Computed values

| Formula | Symmetry | Functional | ΔE_f [eV atom⁻¹] | observed |
|---|---|---|---|---|
| Li32Hf16AsN31 | P3m1 | DFT (r2SCAN) | -1.32 | - |
| Y3CuSnS7 | P6_3 | DFT (r2SCAN) | -1.67 | - |
| AuPO3 | Pmma | r2SCAN+rVV10 | -1.42 | - |
| MgV2O6 | R-3 | DFT (r2SCAN) | -2.60 | MgV2O6 (C2/m): formation enthalpy -2208.3 kJ/mol (298 K) |
| tetragonal TlF | P4/nmm | DFT (r2SCAN) | -1.88 | TlF (Pbcm): formation enthalpy -325 kJ/mol (298 K) |
| Mn2TaAl | Fm-3m | DFT (r2SCAN) | -0.22 | - |
| ZnH(OH) | Pnma | DFT (r2SCAN) | -0.73 | - |
| BaB4C2N2 | Cmce | DFT (r2SCAN) | -0.80 | - |
| HgCdZn2Te4 | I-4 | r2SCAN+rVV10 | -0.43 | - |
| CaCdIn(OH)S3 | R-3m | HSE06+D3 | -1.31 | - |
| OsSb2Se | P2_1/c | DFT (PBEsol) | -0.10 | - |
| KBaAlMoO6 | F-43m | DFT (r2SCAN) | -2.66 | - |
| Ba2Sr2Ni8V7SiO32 | P1 | r2SCAN+U | -2.29 | - |
| Sr9Fe5WO21 | C2/m | r2SCAN+U | -2.55 | - |
| Th3W4N12 | Im-3 | DFT (r2SCAN) | -1.01 | - |
| TlGaTe2 | C2/c | r2SCAN+rVV10 | -0.40 | - |